Calculated properties

At the MPB, on r2SCAN with the gap of HSE06 level, Mg5SeS4 (No. 139) shows a smallest distance between the centers of two waveguides for 532 nm light of 698 nm.